Computed values

The (10-10) surface of CePtIn [#189] (6.5 Å film) was studied in DFT (r2SCAN) (remark: doubtful: it includes the strain energy of another functional's geometry), where its γ_surf equals 1.4 J/m^2.
The (100) surface of MgTi2Pt2 [P4/mbm] (11.3 Å film) was studied in MACE-MPA-0 (machine-learned potential), where its γ_surf equals 1.8 J/m^2.
Within PET-OMat-S (machine-learned potential), the (001) surface of SrYCuSe3 [#11] (8.7 Å film) is found to have a γ_surf of 0.3 J/m^2.
Within DFT (r2SCAN), the (11-20) surface of Pb2CdSeTe2 [#156] (4.4 Å film) is found to have a γ_surf of 0.2 J/m^2.
The (110) surface of Ir2ZnAl [#225] (10.6 Å film) was studied in PET-OMat-S (machine-learned potential), where its γ_surf equals 1.9 J/m^2.
The (001) surface of Pd3CuZn [Cmcm] (8.1 Å film) was studied in MACE-MPA-0 (machine-learned potential), where its γ_surf equals 1.4 J/m^2.
Within DFT-PBEsol, the (10-10) surface of Y2ScGa6 [P6/mmm] (12.7 Å film) is found to have a γ_surf of 1.3 J/m^2.
Within DFT-PBEsol, the (111) surface of Mn8N [Fm-3m] (4.1 Å film) (remark: doubtful) is found to have a γ_surf of 3.2 J/m^2.